Calculated properties

aluminum molybdenum oxide (Al₃MoO₆) (R32), (01-18)-oriented surface by r2SCAN+U -> surface energy 1.75 J/m²
GeV2O6 (P-1) by r2SCAN+U -> theoretical band gap 0.45 eV